Computed values

Within PBEsol, rutile GeO2 (P42/mnm) (at 4 GPa) is found to have a volume change of -1.685 %.